formula & system & method & remark & co-adsorption energy of both molecules before reaction (negative if bound) [eV] & reaction energy (from the separated reactants to the separated products) [eV] & reaction energy (from the separated reactants to the separated products, at the best site found) [eV] & reaction energy (from the separated reactants to the adsorbed products, before desorption) [eV] \\
\hline
α-quartz SiO$_{2}$(0001) with a geminal silanol density of 9.7 × 10^14 OH/cm² & etch step (*O)2Si(OH)2 + HF(g) + H2O(g) → (*O)SiF(OH)2 + *OH + H2O(g) (HF breaking the Si-O back bond, with H2O as the proton's relay), 1.44 nm² surface cell & HSE06-D3(BJ)//r2SCAN+rVV10 & not checked against measurements & -1.01 & 0.59 & -0.14 & -0.02 \\